Simulation summary

Q: What does r2SCAN give for Pr2Nd3Se6 in C2/m?
A: The smallest principal plasma frequency ħω_p is 3.64 eV, the plasma frequency anisotropy ω_p,mid/ω_p,max along the principal axes is 0.86, the solar-weighted absorptance of a planar surface is 55 %, the light transmittance τ_v of a layer of thickness 10 nm under daylight illumination is 89 %, the plasmonic figure of merit −ε′/ε″ at 633 nm is 0.00 and the reflectance at 633 nm is 9 %.

Task: estimate the r2SCAN result for the lead mercury selenide PbHgSe in Cmme (wavelength: 633, thickness: 10).
Answer: smallest principal plasma frequency ħω_p 2.59 eV, plasma frequency anisotropy ω_p,mid/ω_p,max along the principal axes 0.92, reflectance at 633 nm 49 %, plasmonic figure of merit −ε′/ε″ at 633 nm 0.00, lightness in CIE L*a*b* colour space 77 and a* -1

Q: What does r2SCAN+rVV10 give for the Ca-Au compound Ca5Au2 in C2/c?
A: The smallest principal plasma frequency ħω_p is 2.82 eV, the plasma frequency anisotropy ω_p,mid/ω_p,max along the principal axes is 0.92, the solar-weighted absorptance of a planar surface is 32 %, the light transmittance τ_v of a layer of thickness 10 nm under daylight illumination is 46 %, the plasmonic figure of merit −ε′/ε″ at 1550 nm is 0.92 and the reflectance at 1550 nm is 80 %.

Q: What does r2SCAN+rVV10 give for the Pd-Sn-Bi compound Pd6SnBi2 in Pnma (wavelength: 633, thickness: 10)?
A: The smallest principal plasma frequency ħω_p is 3.22 eV, the plasma frequency anisotropy ω_p,mid/ω_p,max along the principal axes is 0.95, the reflectance at 633 nm is 60 %, the plasmonic figure of merit −ε′/ε″ at 633 nm is 0.31, the lightness in CIE L*a*b* colour space is 80 and the a* is 0.00.

Task: estimate the r2SCAN result for the sodium scandium sulfide NaSc2S3 in P63/mmc.
Answer: smallest principal plasma frequency ħω_p 1.00 eV, plasma frequency anisotropy ω_p,mid/ω_p,max along the principal axes 1, solar-weighted absorptance of a planar surface 67 %, light transmittance τ_v of a layer of thickness 10 nm under daylight illumination 88 %, plasmonic figure of merit −ε′/ε″ at 633 nm 0.00 and reflectance at 633 nm 7 %

Task: estimate the r2SCAN+rVV10 result for the rubidium indium antimonide Rb3In2Sb2 in Immm.
Answer: smallest principal plasma frequency ħω_p 0.21 eV, plasma frequency anisotropy ω_p,mid/ω_p,max along the principal axes 0.98, solar-weighted absorptance of a planar surface 70 %, light transmittance τ_v of a layer of thickness 200 nm under daylight illumination 0.00 %, plasmonic figure of merit −ε′/ε″ at 555 nm 0.00 and reflectance at 555 nm 30 %

Task: estimate the PBEsol result for Cr2AlC MAX phase in P63/mmc (wavelength: 633, thickness: 10).
Answer: smallest principal plasma frequency ħω_p 2.50 eV, plasma frequency anisotropy ω_p,mid/ω_p,max along the principal axes 1, reflectance at 633 nm 40 %, plasmonic figure of merit −ε′/ε″ at 633 nm 0.00, lightness in CIE L*a*b* colour space 73 and a* -5

Task: estimate the r2SCAN+rVV10 result for the copper titanium telluride Cu3TiTe4 in P-43m.
Answer: smallest principal plasma frequency ħω_p 2.42 eV, plasma frequency anisotropy ω_p,mid/ω_p,max along the principal axes 1, solar-weighted absorptance of a planar surface 66 % and plasmonic figure of merit −ε′/ε″ at 300 nm 0.00

Task: estimate the r2SCAN result for the yttrium germanide Y2Ge5 in Pmmn (wavelength: 633, thickness: 10).
Answer: smallest principal plasma frequency ħω_p 1.65 eV, plasma frequency anisotropy ω_p,mid/ω_p,max along the principal axes 0.95, reflectance at 633 nm 62 %, plasmonic figure of merit −ε′/ε″ at 633 nm 0.40, lightness in CIE L*a*b* colour space 81 and a* 1

Task: estimate the r2SCAN result for the Mg-Ir-Al compound Mg2IrAl in P63/mmc.
Answer: smallest principal plasma frequency ħω_p 4.18 eV, plasma frequency anisotropy ω_p,mid/ω_p,max along the principal axes 1, solar-weighted absorptance of a planar surface 41 %, light transmittance τ_v of a layer of thickness 10 nm under daylight illumination 30 %, plasmonic figure of merit −ε′/ε″ at 633 nm 0.00 and reflectance at 633 nm 40 %

Q: What does r2SCAN give for Lu2AsTe in R-3m (wavelength: 633, thickness: 10)?
A: The smallest principal plasma frequency ħω_p is 3.14 eV, the plasma frequency anisotropy ω_p,mid/ω_p,max along the principal axes is 1, the reflectance at 633 nm is 24 %, the plasmonic figure of merit −ε′/ε″ at 633 nm is 0.00, the lightness in CIE L*a*b* colour space is 59 and the a* is -3.

Task: estimate the r2SCAN result for the dysprosium iridium silicide DyIr2Si2 in P4/nmm (wavelength: 633, thickness: 10).
Answer: smallest principal plasma frequency ħω_p 2.36 eV, plasma frequency anisotropy ω_p,mid/ω_p,max along the principal axes 1, reflectance at 633 nm 53 %, plasmonic figure of merit −ε′/ε″ at 633 nm 0.06, lightness in CIE L*a*b* colour space 76 and a* 1

Q: What does r2SCAN+rVV10 give for the lithium calcium telluride LiCa3Te4 in Pm-3m (wavelength: 633, thickness: 10)?
A: The smallest principal plasma frequency ħω_p is 1.94 eV, the plasma frequency anisotropy ω_p,mid/ω_p,max along the principal axes is 1, the optical transmission window width above the lowest-energy plasmon is 0.00 eV, the reflectance at 633 nm is 11 %, the plasmonic figure of merit −ε′/ε″ at 633 nm is 0.00 and the lightness in CIE L*a*b* colour space is 45.

Q: What does r2SCAN give for the zirconium aluminum nitride Zr5Al3N in P63/mcm (wavelength: 920, thickness: 10)?
A: The smallest principal plasma frequency ħω_p is 1.86 eV, the plasma frequency anisotropy ω_p,mid/ω_p,max along the principal axes is 0.46, the reflectance at 920 nm is 57 %, the plasmonic figure of merit −ε′/ε″ at 920 nm is 0.00, the lightness in CIE L*a*b* colour space is 77 and the a* is 1.

Q: What does r2SCAN give for the U-Ni-Ir compound UNiIr2 in P4/mmm (wavelength: 633, thickness: 10)?
A: The smallest principal plasma frequency ħω_p is 2.91 eV, the plasma frequency anisotropy ω_p,mid/ω_p,max along the principal axes is 1, the reflectance at 633 nm is 51 %, the plasmonic figure of merit −ε′/ε″ at 633 nm is 0.00, the lightness in CIE L*a*b* colour space is 79 and the a* is -3.

Task: estimate the r2SCAN+rVV10 result for the Ca-Ni-Sn compound Ca3Ni2Sn7 in Cmmm (wavelength: 2000, thickness: 10).
Answer: smallest principal plasma frequency ħω_p 2.86 eV, plasma frequency anisotropy ω_p,mid/ω_p,max along the principal axes 0.96, reflectance at 2000 nm 85 %, plasmonic figure of merit −ε′/ε″ at 2000 nm 1.03, lightness in CIE L*a*b* colour space 76 and a* 5

Task: estimate the PBEsol result for the Er-Zn compound ErZn2 in Imma (wavelength: 555, thickness: 200).
Answer: smallest principal plasma frequency ħω_p 3.88 eV, plasma frequency anisotropy ω_p,mid/ω_p,max along the principal axes 0.84, reflectance at 555 nm 53 %, plasmonic figure of merit −ε′/ε″ at 555 nm 0.41, lightness in CIE L*a*b* colour space 78 and a* 3

Q: What does r2SCAN give for the titanium niobium oxide TiNbO4 in Cmmm?
A: The smallest principal plasma frequency ħω_p is 2.59 eV, the plasma frequency anisotropy ω_p,mid/ω_p,max along the principal axes is 0.84, the solar-weighted absorptance of a planar surface is 68 %, the light transmittance τ_v of a layer of thickness 10 nm under daylight illumination is 96 %, the plasmonic figure of merit −ε′/ε″ at 633 nm is 0.00 and the reflectance at 633 nm is 5 %.

Task: estimate the PBEsol result for the nickel gallium sulfide Ni2GaS3 in Cc (wavelength: 633, thickness: 10).
Answer: smallest principal plasma frequency ħω_p 2.56 eV, plasma frequency anisotropy ω_p,mid/ω_p,max along the principal axes 0.98 and imaginary part of the interband dielectric function averaged over 800–2500 nm 23.7

Task: estimate the r2SCAN result for tetragonal diplatinum silicide (wavelength: 633, thickness: 10).
Answer: smallest principal plasma frequency ħω_p 6.19 eV, plasma frequency anisotropy ω_p,mid/ω_p,max along the principal axes 0.66, reflectance at 633 nm 64 %, plasmonic figure of merit −ε′/ε″ at 633 nm 0.36, lightness in CIE L*a*b* colour space 82 and a* 1

Task: estimate the PBEsol result for Sr2SnBi2 in Immm (wavelength: 1550, thickness: 10).
Answer: smallest principal plasma frequency ħω_p 1.98 eV, plasma frequency anisotropy ω_p,mid/ω_p,max along the principal axes 0.68, reflectance at 1550 nm 50 %, plasmonic figure of merit −ε′/ε″ at 1550 nm 0.10, lightness in CIE L*a*b* colour space 79 and a* -1

Q: What does r2SCAN give for oxyvanite (trivanadium pentoxide)?
A: The smallest principal plasma frequency ħω_p is 1.17 eV, the plasma frequency anisotropy ω_p,mid/ω_p,max along the principal axes is 0.88, the solar-weighted absorptance of a planar surface is 67 %, the light transmittance τ_v of a layer of thickness 10 nm under daylight illumination is 90 %, the plasmonic figure of merit −ε′/ε″ at 633 nm is 0.18 and the reflectance at 633 nm is 26 %.

Task: estimate the PBEsol result for Rb3Au4 in Cmcm (wavelength: 1770, thickness: 10).
Answer: smallest principal plasma frequency ħω_p 2.04 eV, plasma frequency anisotropy ω_p,mid/ω_p,max along the principal axes 0.62, reflectance at 1770 nm 67 %, plasmonic figure of merit −ε′/ε″ at 1770 nm 0.47, lightness in CIE L*a*b* colour space 70 and a* 0.00

Task: estimate the r2SCAN result for the Zr-Mn-Zn compound Zr6MnZn5 in P4/mmm (wavelength: 555, thickness: 200).
Answer: smallest principal plasma frequency ħω_p 0.78 eV, plasma frequency anisotropy ω_p,mid/ω_p,max along the principal axes 1, reflectance at 555 nm 53 %, plasmonic figure of merit −ε′/ε″ at 555 nm 0.00, lightness in CIE L*a*b* colour space 78.1 and a* 0.00

Q: What does PBEsol give for BaLa2O2 in I4/mmm (wavelength: 555, thickness: 200)?
A: The smallest principal plasma frequency ħω_p is 2.11 eV, the plasma frequency anisotropy ω_p,mid/ω_p,max along the principal axes is 0.97, the reflectance at 555 nm is 33 %, the plasmonic figure of merit −ε′/ε″ at 555 nm is 0.25, the lightness in CIE L*a*b* colour space is 64.7 and the a* is 8.

Q: What does r2SCAN give for orthorhombic platinum monogermanide (wavelength: 1064, thickness: 10)?
A: The smallest principal plasma frequency ħω_p is 4.28 eV, the plasma frequency anisotropy ω_p,mid/ω_p,max along the principal axes is 0.88, the reflectance at 1064 nm is 55 %, the plasmonic figure of merit −ε′/ε″ at 1064 nm is 0.14, the lightness in CIE L*a*b* colour space is 76 and the a* is -1.

Task: estimate the PBEsol result for PrRe4Si2 in Cmmm (wavelength: 633, thickness: 10).
Answer: smallest principal plasma frequency ħω_p 2.32 eV, plasma frequency anisotropy ω_p,mid/ω_p,max along the principal axes 0.96, reflectance at 633 nm 43 %, plasmonic figure of merit −ε′/ε″ at 633 nm 0.00, lightness in CIE L*a*b* colour space 72 and a* 1

Task: estimate the r2SCAN+rVV10 result for the rubidium strontium niobium oxide RbSrNb2O6 in P4/mmm.
Answer: smallest principal plasma frequency ħω_p 3.78 eV, plasma frequency anisotropy ω_p,mid/ω_p,max along the principal axes 0.97, solar-weighted absorptance of a planar surface 53 %, light transmittance τ_v of a layer of thickness 10 nm under daylight illumination 98 %, plasmonic figure of merit −ε′/ε″ at 633 nm 0.00 and reflectance at 633 nm 0.00 %

Task: estimate the PBEsol result for Pr4GaGe3 in Pmm2 (wavelength: 633, thickness: 10).
Answer: smallest principal plasma frequency ħω_p 1.68 eV, plasma frequency anisotropy ω_p,mid/ω_p,max along the principal axes 0.65, reflectance at 633 nm 45 %, plasmonic figure of merit −ε′/ε″ at 633 nm 0.00, lightness in CIE L*a*b* colour space 73 and a* 1

Task: estimate the r2SCAN result for the calcium scandium oxide Ca2ScO3 in P-3m1.
Answer: smallest principal plasma frequency ħω_p 1.60 eV, plasma frequency anisotropy ω_p,mid/ω_p,max along the principal axes 1, solar-weighted absorptance of a planar surface 42 %, plasmonic figure of merit −ε′/ε″ at 1550 nm 3.01, reflectance at 1550 nm 77 % and 1550 nm reflectivity contrast between light polarizations 51 points

Q: What does PBEsol give for Ag3ZnIn in P213 (wavelength: 633, thickness: 10)?
A: The smallest principal plasma frequency ħω_p is 3.67 eV, the plasma frequency anisotropy ω_p,mid/ω_p,max along the principal axes is 1, the reflectance at 633 nm is 77 %, the plasmonic figure of merit −ε′/ε″ at 633 nm is 0.87, the lightness in CIE L*a*b* colour space is 90 and the a* is 0.00.

Task: estimate the r2SCAN result for RbB6 in Pm-3m.
Answer: smallest principal plasma frequency ħω_p 4.31 eV, plasma frequency anisotropy ω_p,mid/ω_p,max along the principal axes 1, solar-weighted absorptance of a planar surface 46 %, light transmittance τ_v of a layer of thickness 10 nm under daylight illumination 96 %, plasmonic figure of merit −ε′/ε″ at 800 nm 3.85 and reflectance at 800 nm 83 %